DFT results

- monoclinic MgGeSe₃ (space group P2₁/m): r2SCAN+rVV10 calculated layer band gap 1.16 eV
- rhombohedral TaP₂Se₆ (space group R3): r2SCAN+rVV10 calculated layer band gap 0.00 eV
- monoclinic Zr₂SeS₃ (space group C2/m): HSE06 calculated layer band gap 1.66 eV
- CsPb2F5 (space group I4/mmm): HSE06 calculated layer band gap 4.59 eV